Computed values

crystal & symmetry & case & method & remark & result \\
\hline
ZnP$_{2}$N$_{4}$ & #148 & (11-20) surface, top layer ZnP$_{2}$, then 6 N & DFT (r2SCAN) & - & filled surface states above valence top 0.92 eV; empty surface states below conduction bottom 1.82 eV; tensile surface stress averaged over directions 0.3 N/m \\
Ba$_{3}$In$_{4}$O$_{9}$ & #155 & (10-11) surface, top layer 2 O, then Ba, from the bulk band edges & DFT (r2SCAN) & - & ionization energy 5.2 eV \\
monoclinic Ga$_{2}$O$_{3}$ & - & complex of Ca replacing Ga and the Ga vacancy & DFT (r2SCAN) & Ca_Ga–v_Ga(0) can rearrange into a lower defect; Ca_Ga–v_Ga can rearrange into a lower defect; v_Ga(+1) can rearrange into a lower defect; the host may rearrange around v_Ga(+1); v_Ga can rearrange into a lower defect & binding energy (positive if they attract) (Ca_Ga(-1) + v_Ga(+1) → Ca_Ga–v_Ga(0)) 1.93 eV \\
olivine-type Mg$_{2}$SiSe$_{4}$ & - & Se vacancy, 8d: 0.17, 0.52, 0.25 & hybrid DFT (HSE06) & further charges may be stable & transition level above valence band (+2/+1) 0.99 eV; transition level below conduction band (+2/+1) 2.07 eV; transition level above valence band (+1/0) 1.18 eV; transition level below conduction band (+1/0) 1.88 eV \\
BaMo$_{3}$Se$_{3}$ & #176 & neutral Se vacancy, selenium-rich environment & DFT (r2SCAN) & - & defect formation energy 3.5 eV \\
ZnAl$_{2}$Se$_{4}$ & #82 & (110) surface, top layer half a layer of AlSe$_{2}$, then ZnAlSe$_{2}$ & DFT (r2SCAN) & - & filled surface states above valence top 1.01 eV; empty surface states below conduction bottom 0.12 eV; tensile surface stress averaged over directions 0.4 N/m \\
Ba$_{2}$Mg$_{12}$Sn$_{7}$ & #147 & (10-10) surface, top layer Mg, then MgSn and, on the other side, top layer Mg, then Sn and Ba & DFT (r2SCAN) & - & mean surface energy 0.61 J/m²; mean tensile surface stress averaged over directions 0.4 N/m \\
Zr5SiSb3 & P63/mcm & dilute P solute & DFT (r2SCAN) & it replaces Si & heat of solution at saturation 0.21 eV; change of volume -0.8 Å³ per solute atom \\
HfRhCuSn & #216 & (100) surface, top layer half a layer of RhCu, then HfSn & DFT (r2SCAN) & - & outer atoms move out from slab middle (Cu) -0.27 Å; outer atoms move out from slab middle (Rh) -0.36 Å \\
SrPtAuSn$_{2}$ & #129 & (101) surface, top layer half a layer of Sr, then AuSn & DFT (r2SCAN) & - & outer atoms move out from slab middle (Sr) -0.39 Å \\
WPt9Al2 & P4/mmm & neutral Pt vacancy, site 2e at 0 0.5 0.5, Pt-rich & DFT (r2SCAN) & - & defect formation energy 1.4 eV \\
ZnBeTe2 & Pmn21 & Te on Zn's site & r2SCAN+rVV10 with HSE06 band edges & - & transition level above valence band (-1/-2) 1.70 eV; transition level below conduction band (-1/-2) 0.93 eV \\
CuAlSeS & #24 & (110) surface, top layer CuAlSe$_{2}$, then CuAlS$_{2}$, from the bulk band edges & DFT (r2SCAN) & - & electron affinity 3.7 eV \\
CaZnSi & #194 & (10-12) surface, top layer ZnSi, then 2 Ca & DFT (r2SCAN) & - & work function 3.8 eV \\
alpha-GeTe & R3m & Ti on Ge's site & r2SCAN+rVV10 with HSE06 band edges & - & transition level above valence band (+2/+1) 0.06 eV; transition level below conduction band (+2/+1) 0.66 eV; transition level above valence band (+1/0) 0.31 eV; transition level below conduction band (+1/0) 0.41 eV \\
(Mn$_{0.75}$Cr$_{0.25}$)$_{2}$B & #140 & random solid solution & DFT (r2SCAN) & - & mean sizes of spin moments in atomic spheres (Cr) 1.19 μB; mean sizes of spin moments in atomic spheres (Mn) 2.07 μB \\
ScVTe$_{2}$O$_{8}$ & #14 & Sb replacing Te, on the 4e position, fractional coordinates 0.21, 0.66, 0.07 & hybrid DFT (HSE06) & - & transition level above valence band (+1/-1) 1.51 eV; transition level below conduction band (+1/-1) 2.49 eV \\
BaGa$_{2}$Si$_{2}$O$_{8}$ & #15 & (11-1) surface, top layer O, then GaSi, 2 O and 4 O, from the bulk band edges & hybrid DFT (HSE06) & - & ionization energy 7.9 eV \\
LiErO2 & I41/amd & (103) surface, ending in Li over O and O, from the bulk band edges & DFT (r2SCAN) & 4f levels left out & electron affinity 0.5 eV \\
DyBi2O4I & P4/mmm & Dy vacancy, in the growth that favours it most & r2SCAN with HSE06 band edges & - & formation energy with Fermi level at valence band top (charge +1) 6.26 eV; formation energy with Fermi level at valence band top (charge -2) 6.87 eV; formation energy with Fermi level at valence band top (charge -3) 7.38 eV \\
FeSbSe & P21/c & P on Se's site, in the growth that favours it most & r2SCAN with HSE06 band edges & - & formation energy with Fermi level at valence band top (charge 0) 0.23 eV; formation energy with Fermi level at valence band top (charge -1) 0.98 eV \\
Mg$_{5}$Rh$_{4}$Au & #123 & (100) surface, top layer 5 Mg, then Rh$_{4}$Au & DFT (r2SCAN) & - & work function 3.0 eV \\
Gd0.5Ca0.5TiO3 & Pnma & random alloy & r2SCAN+U & - & mean sizes of spin moments in atomic spheres (Gd) 6.84 μB; mean sizes of spin moments in atomic spheres (Ti) 0.35 μB \\
Co$_{2}$NbGa & #225 & (110) surface, top layer Co$_{2}$NbGa, then Co$_{2}$NbGa & DFT (r2SCAN) & - & work function 4.4 eV \\